crystal; system; functional; remark; result
interstitial N at the Σ5 (310)[001] symmetric tilt grain boundary in CsCl-type RhAl; most stable site, one solute atom per 0.84 nm²; r2SCAN; -; "shortest N-Al distance from the solute 1.82 Å; shortest N-Rh distance from the solute 2.21 Å; Bader charge of the N solute -2.02 e; Voronoi volume of the N solute 10.6 Å³"
interstitial N at the coincidence interface of Al3Sc(111) with N-terminated TiN(111); lowest-energy site, one solute atom per 0.87 nm², 1:4 surface unit cell match, twist angle 0°, TiN strain -3.4% and -3.4%; r2SCAN; an idealized interface, with no sites tried inside the TiN; "shortest N-Al distance from the solute 1.80 Å; shortest N-Sc distance from the solute 2.05 Å; Bader charge of the N solute -2.35 e; Voronoi volume of the N solute 10.3 Å³"
interstitial N at the Σ3 (111)[11̄0] symmetric tilt grain boundary in IrAl with the CsCl structure; most favorable segregation site, 1 solute per 0.62 nm²; r2SCAN; -; "shortest N-Al distance from the solute 1.89 Å; shortest N-Ir distance from the solute 2.08 Å; Bader charge of the N solute -1.83 e; Voronoi volume of the N solute 10.2 Å³"
interstitial nitrogen at the commensurate Ti(0001)/Al₃Sc(111) interface; energetically most stable site, one solute per 0.87 nm², matched 1:4 in surface cells, 0° rotated, Ti at -1.6% and -1.6% strain; r2SCAN; an idealized interface, with no sites tried inside the Ti; "shortest N-Al distance from the solute 1.99 Å; shortest N-Ti distance from the solute 2.07 Å; shortest N-Sc distance from the solute 2.15 Å; Voronoi volume of the N solute 8.8 Å³"
NiAl (CsCl prototype), Σ5 (310)[001] symmetric tilt grain boundary, interstitial N; most favorable segregation site, 1 solute per 0.78 nm²; r2SCAN; -; "shortest N-Al distance from the solute 1.80 Å; shortest N-Ni distance from the solute 2.03 Å; Bader charge of the N solute -2.16 e; Voronoi volume of the N solute 9.5 Å³"
interstitial N at the coincidence interface of Al₃Sc(111) with Ta-terminated WC-type TaN(0001); lowest-energy site, one solute atom per 0.87 nm², 1:4 surface unit cell match, twist angle 0°, TaN strain -1.6% and -1.6%; r2SCAN; an idealized interface, with no sites tried inside the TaN; "shortest N-Al distance from the solute 1.95 Å; shortest N-Sc distance from the solute 2.10 Å; shortest N-Ta distance from the solute 2.15 Å; Voronoi volume of the N solute 9.2 Å³"